Computed values

Crystal & Theory & Remark & Base-10 logarithm of the forward reaction rate constant in s⁻¹ at 200 °C & Base-10 logarithm of the forward reaction rate constant in s⁻¹ at 300 °C & Base-10 logarithm of the forward reaction rate constant in s⁻¹ at 400 °C & log10 of the reverse rate constant in s⁻¹ at 300 °C, per site at unit coverages \\
\hline
CH$_{2}$C(CH)OH* → CH$_{2}$C(CH)O* + H* on Ru(10-11) & harmonic transition-state theory on r2SCAN+rVV10//rev-vdW-DF2 & the same calculation in rev-vdW-DF2 missed its lab check on barriers & 4.4 & 5.9 & 7.0 & 1.4 \\